1. ScCu2Te3 in C2/m: r2SCAN (remark: another defect is cheaper) energy of the cheapest swap of two unlike atoms 1.31 eV
2. Ti3Ca2O8 in C2/m: r2SCAN energy of the cheapest swap of two unlike atoms 2.45 eV
3. α-ThSi2-type LaGe2 in I41/amd: r2SCAN energy of the cheapest swap of two unlike atoms 4.87 eV
4. inverse perovskite InSc3N, elements: metals: r2SCAN energy of the cheapest swap of two unlike atoms 5.57 eV
5. tetragonal γ-AlLiO2: r2SCAN energy of the cheapest swap of two unlike atoms 1.94 eV
6. BaAgP in P63/mmc, elements: metals: r2SCAN (remark: another defect is cheaper) energy of the cheapest swap of two unlike atoms 4.08 eV
7. Mg4GeN4 in P-1: HSE06 energy of the cheapest swap of two unlike atoms 1.70 eV
8. Al4NiLa in Pmma: r2SCAN energy of the cheapest swap of two unlike atoms 1.53 eV
9. Fe5GaGe2 in I4/mmm: r2SCAN energy of the cheapest swap of two unlike atoms -0.05 eV
10. HgYCsTe3 in Cmcm, elements: metals: r2SCAN+rVV10 energy of the cheapest swap of two unlike atoms 1.76 eV
11. CsZn4P3 in P4/mmm: r2SCAN energy of the cheapest swap of two unlike atoms 4.45 eV
12. La2AlTe in Cmcm: r2SCAN energy of the cheapest swap of two unlike atoms 1.13 eV
13. MnSr2As2 in Cmc21, elements: metals: r2SCAN energy of the cheapest swap of two unlike atoms 2.17 eV
14. Zn2AgBO4 in Pmn21, elements: metals: r2SCAN energy of the cheapest swap of two unlike atoms 0.99 eV
15. Co2FeAl in Fm-3m: r2SCAN energy of the cheapest swap of two unlike atoms 0.34 eV
16. CuZr3S in Cmcm: r2SCAN energy of the cheapest swap of two unlike atoms 2.15 eV
17. MgBe2Te3 in Cc: r2SCAN energy of the cheapest swap of two unlike atoms 0.04 eV
18. Mg2SrAs2 in P-3m1: r2SCAN energy of the cheapest swap of two unlike atoms 2.73 eV
19. NiBe3 in I4/mmm: r2SCAN energy of the cheapest swap of two unlike atoms 1.02 eV
20. BeCdSe2 in Pna21: r2SCAN+rVV10 energy of the cheapest swap of two unlike atoms 0.67 eV
21. Ta3Al2C in P4132: r2SCAN energy of the cheapest swap of two unlike atoms 2.68 eV
22. BaZrN2 in P4/nmm: r2SCAN energy of the cheapest swap of two unlike atoms 3.01 eV
23. ordered Mg0.75Zn0.25Te in I-42m, elements: metals: r2SCAN energy of the cheapest swap of two unlike atoms -0.01 eV
24. Bi14Te13Se8 in R-3: r2SCAN+rVV10 energy of the cheapest swap of two unlike atoms 1.36 eV
25. Co2UGe2 in I4/mmm: r2SCAN energy of the cheapest swap of two unlike atoms 2.42 eV
26. LiSi2P3 in Cc: HSE06 energy of the cheapest swap of two unlike atoms 1.34 eV
27. BaIn2Te4 in Cccm: r2SCAN+rVV10 energy of the cheapest swap of two unlike atoms 3.28 eV
28. WMnLuKO6 in P21, elements: metals: r2SCAN+U energy of the cheapest swap of two unlike atoms 0.77 eV
29. perovskite ZrCaS3: r2SCAN+rVV10 energy of the cheapest swap of two unlike atoms 1.22 eV
30. ScCuAl in Imma: r2SCAN energy of the cheapest swap of two unlike atoms 0.06 eV
31. Ga3RuY in Pm-3m: r2SCAN energy of the cheapest swap of two unlike atoms 1.91 eV
32. Pt2Ge3 in Pnma: r2SCAN (remark: another defect is cheaper) energy of the cheapest swap of two unlike atoms 2.72 eV